Relaxed structures from a DFT study of Li on Zn's site next to interstitial H in ZnSe (F-43m)

They can include metastable forms, forms that only their symmetry keeps from distorting, and reference structures, such as a clean host or a free molecule. Many lattices were held, and may come from another functional. Learned potentials proposed many of the starting structures, and made any amorphous part.

A supercell with the defect (1 H, 1 Li, 108 Se and 107 Zn atoms), relaxed in r2SCAN:
217
Lattice="0 16.9995 0 -16.9995 0 0 0 0 16.9995" pbc="T T T"
Zn -5.673 0.001 -0.001
Zn -8.503 2.832 -0.001
Zn -5.676 5.677 -0.001
Zn -14.167 8.496 -0.001
Zn -11.323 11.324 -0.001
Zn 0.001 11.326 -0.001
Zn -14.155 2.847 0.075
H -0.733 16.269 0.73
Se -9.919 1.419 1.414
Se -4.256 1.44 1.401
Se -12.722 4.277 1.432
Se -7.089 4.256 1.414
Se -1.42 4.257 1.419
Se -15.581 7.08 1.415
Se -9.91 7.09 1.418
Se -4.251 7.086 1.417
Se -12.744 9.911 1.415
Se -7.087 9.913 1.419
Se -1.414 9.912 1.414
Se -15.561 12.743 1.403
Se -9.914 12.748 1.417
Se -4.265 12.734 1.42
Se -12.741 15.581 1.419
Se -7.087 15.586 1.414
Se -15.56 1.439 1.476
Se -1.582 15.418 1.58
Zn -14.14 0.028 2.824
Zn -8.505 0.005 2.831
Zn -11.326 2.838 2.844
Zn -5.675 2.847 2.834
Zn -16.972 2.857 2.823
Zn -14.162 5.673 2.843
Zn -8.5 5.671 2.835
Zn -2.834 5.669 2.834
Zn -16.995 8.495 2.831
Zn -11.329 8.5 2.835
Zn -5.667 8.499 2.833
Zn -14.153 11.325 2.834
Zn -8.501 11.333 2.833
Zn -2.832 11.317 2.832
Zn -11.33 14.165 2.835
Zn -5.681 14.168 2.832
Zn -2.913 0.095 2.909
Zn -16.906 14.088 2.912
Se -7.084 1.419 4.249
Se -15.58 9.916 4.249
Se -12.73 1.422 4.267
Se -1.402 1.439 4.255
Se -15.579 4.269 4.266
Se -9.91 4.256 4.256
Se -4.25 4.253 4.25
Se -12.745 7.089 4.255
Se -7.082 7.085 4.251
Se -1.417 7.086 4.251
Se -9.914 9.918 4.251
Se -4.251 9.916 4.251
Se -12.747 12.749 4.25
Se -7.083 12.749 4.25
Se -1.421 12.734 4.266
Se -15.56 15.598 4.256
Se -9.914 15.583 4.251
Se -4.265 15.58 4.265
Zn -11.322 0.001 5.676
Zn -5.681 0.005 5.681
Zn 0 0.001 5.671
Zn -14.162 2.839 5.665
Zn -8.499 2.836 5.671
Zn -2.834 2.847 5.674
Zn -11.334 5.666 5.669
Zn -5.666 5.667 5.666
Zn 0.001 5.677 5.676
Zn -14.164 8.5 5.671
Zn -8.5 8.5 5.67
Zn -2.833 8.499 5.668
Zn -16.994 11.318 5.681
Zn -11.333 11.334 5.666
Zn -5.666 11.334 5.665
Zn -14.154 14.166 5.674
Zn -8.501 14.167 5.667
Zn -2.832 14.168 5.682
Se -15.581 1.419 7.082
Se -9.913 1.422 7.09
Se -4.249 1.419 7.084
Se -12.748 4.252 7.086
Se -7.083 4.253 7.083
Se -1.415 4.256 7.088
Se -15.578 7.087 7.09
Se -9.915 7.084 7.085
Se -4.251 7.085 7.082
Se -12.746 9.916 7.083
Se -7.082 9.917 7.082
Se -1.419 9.913 7.087
Se -9.914 12.748 7.082
Se -4.251 12.749 7.083
Se -15.58 12.75 7.084
Se -12.744 15.585 7.088
Se -7.087 15.581 7.087
Se -1.413 15.587 7.086
Zn -14.167 0.001 8.502
Zn -8.499 0.003 8.499
Zn -2.831 0.005 8.505
Zn -11.337 2.834 8.504
Zn -5.671 2.836 8.499
Zn 0.001 2.832 8.502
Zn -14.166 5.663 8.504
Zn -8.502 5.668 8.502
Zn -2.835 5.671 8.5
Zn -16.997 8.5 8.5
Zn -11.332 8.497 8.502
Zn -5.67 8.5 8.5
Zn -14.164 11.329 8.499
Zn -8.5 11.33 8.5
Zn -2.833 11.332 8.501
Zn -16.995 14.169 8.505
Zn -11.329 14.164 8.5
Zn -5.667 14.167 8.501
Se -12.754 1.419 9.92
Se -7.09 1.422 9.913
Se -1.414 1.418 9.919
Se -15.58 4.246 9.921
Se -9.919 4.251 9.919
Se -4.255 4.255 9.911
Se -12.749 7.081 9.918
Se -7.084 7.084 9.915
Se -1.418 7.09 9.91
Se -15.578 9.91 9.913
Se -9.915 9.915 9.915
Se -4.251 9.918 9.914
Se -12.744 12.744 9.91
Se -7.082 12.748 9.914
Se -1.417 12.749 9.914
Se -15.581 15.585 9.919
Se -9.91 15.582 9.909
Se -4.251 15.583 9.913
Zn -16.994 0.005 11.341
Zn -11.321 0.004 11.321
Zn -5.676 0.001 11.322
Zn -8.504 2.834 11.336
Zn -2.844 2.837 11.326
Zn -16.996 5.678 11.322
Zn -11.339 5.661 11.339
Zn -5.669 5.666 11.334
Zn -14.166 8.495 11.336
Zn -8.502 8.498 11.331
Zn -2.835 8.5 11.329
Zn -11.334 11.33 11.334
Zn -5.666 11.334 11.333
Zn 0.001 11.324 11.322
Zn -14.163 14.156 11.326
Zn -8.5 14.164 11.328
Zn -2.834 14.166 11.331
Zn -14.178 2.821 11.353
Se -4.266 1.42 12.731
Se -7.086 4.252 12.748
Se -1.432 4.276 12.723
Se -9.919 7.081 12.749
Se -4.255 7.089 12.745
Se -12.748 9.913 12.748
Se -7.083 9.916 12.746
Se -1.414 9.911 12.744
Se -15.579 12.733 12.73
Se -9.91 12.744 12.744
Se -4.25 12.749 12.746
Se -12.722 15.567 12.721
Se -7.089 15.585 12.744
Se -1.419 15.581 12.742
Se -15.588 1.409 12.777
Se -9.921 1.419 12.754
Se -12.756 4.245 12.756
Se -15.58 7.078 12.754
Zn -2.823 0.027 14.142
Zn -16.972 14.176 14.142
Zn -8.503 0.001 14.167
Zn -11.354 2.821 14.179
Zn -5.665 2.838 14.161
Zn -0.072 2.845 14.152
Zn -14.18 5.645 14.18
Zn -8.505 5.663 14.166
Zn -2.844 5.673 14.163
Zn -11.336 8.495 14.166
Zn -5.67 8.5 14.164
Zn 0.001 8.496 14.167
Zn -14.161 11.334 14.161
Zn -8.499 11.329 14.163
Zn -2.834 11.325 14.153
Zn -11.326 14.156 14.162
Zn -5.675 14.166 14.152
Zn -14.152 16.926 14.153
Se -12.778 1.411 15.59
Se -7.083 1.419 15.58
Se -1.473 1.438 15.558
Se -15.591 4.222 15.591
Se -9.921 4.246 15.58
Se -4.266 4.268 15.579
Se -12.754 7.079 15.58
Se -7.09 7.087 15.578
Se -1.414 7.08 15.581
Se -15.58 9.916 15.58
Se -9.913 9.91 15.578
Se -4.249 9.916 15.58
Se -12.73 12.733 15.579
Se -1.402 12.743 15.56
Se -7.084 12.75 15.58
Se -15.556 15.52 15.558
Se -9.919 15.585 15.581
Se -4.257 15.598 15.56
Li -16.387 0.604 16.39
Zn -2.912 14.088 16.904
Zn -11.341 0.006 16.994
Zn -2.821 2.856 16.969
Zn -16.996 5.657 16.996
Zn -11.321 5.679 16.996
Zn -8.5 8.501 16.997
Zn -2.831 8.494 16.995
Zn -5.681 11.319 16.994
Zn -14.14 14.174 16.974
Zn -8.505 14.169 16.995
